DFT results

| formula | symmetry | theory | remark | result |
|---|---|---|---|---|
| VPd2Cu | P4/mmm, #123 | LDA | - | incompressibility 218 GPa |
| Au2Sn | I4/mcm | WC | doubtful | mean density of states in a window of roughly ±0.2 eV centred on EF 0.320 states/eV per atom |